Simulation summary

Formula  Symmetry  Functional  Remark  Formation energy referenced to the R3m phases of Ga₄BAs₅ and Al₄BAs₅ [meV/atom]
Al₃GaBAs₅  R3m, rhombohedral  PBEsol+D3  doubtful: it includes the strain energy of another functional's geometry  5.242